First-principles data

r2SCAN+rVV10 run on Nb2PdTe6 (space group C2/m) finished: theoretical density = 7.15 g/cm3, E_compound − E_competing phases = 9 meV per atom, cohesive energy (E_coh) = 4.14 eV per atom, density of states at the Fermi energy = 0.25 per eV per atom
r2SCAN+U run on Zn2Pd3O8 (space group R-3m), spin-paired calculation finished: atomic volume = 11.3 Å^3/atom
r2SCAN+rVV10 run on PbGeTe2 (space group R3m) finished: net magnetic moment μ = 0.00 μ_B/atom
Boltzmann equation in PET-MAD, on a structure that the potential relaxed and DFT didn't run on CaGa2O4 (space group P212121), temperature: 300 finished: directionally averaged lattice contribution to the thermal conductivity at 300 K (MLFF + BTE) = 4.04 W/m·K, largest principal value of the lattice thermal conductivity tensor at 300 K (machine learning interatomic potential, phonon BTE) = 4.99 W/m·K, κ_L along the lowest-κ direction at 300 K (MLIP, BTE) = 3.30 W/m·K, highest-to-lowest directional ratio of lattice thermal conductivity κ_l at 300 K obtained by solving the BTE with a machine learning potential (MLP) = 1.51, directionally averaged lattice thermal conductivity κ_L of the isotopically pure crystal at 300 K from the phonon BTE with an ML potential = 4.05 W/m·K, mean frequency-normalised phonon linewidth at 300 K from MLIP-based Boltzmann transport = 2.20 %
hybrid DFT (HSE06) run on CaDyTiNbO4N2 (space group Pm) (remark: 4f levels left out) finished: theoretical band-gap energy = 2.86 eV
r2SCAN+U, with HSE06's ε∞ run on cupric chromate (CuCrO4) (space group Cmcm) finished: ε(0) = 7.7
r2SCAN+rVV10 run on Tl3NbSe4 (space group I-43m) finished: rigidity modulus = 8 GPa, Young modulus = 21 GPa
DFT (r2SCAN) run on GeClF (space group P2_13), (111) face finished: E_surf = 0.03 J m-2